Simulation summary

thermal ALD of Ru on Ru(10-11) from Ru(Me-amd)2(CO)2, then HCOOH, doses: 10 Pa for 2 s then 100 Pa for 10 s, with 5 s purges, Me-amd: N,N'-dimethylacetamidinate by a mean-field microkinetic model on rev-vdW-DF2 (worse than guessing on published processes) (remark: this model missed its lab check; the precursor already loosens a ligand as it lands; the model has no sink for the precursor's carbon, so any that stays limits growth; rests on which adsorbates are assumed to crowd each other; the precursor may go on decomposing, so the real window may end far lower; the film may be impure) -> lowest deposition temperature within the ALD window, scanned from 50 to 400 °C 325 °C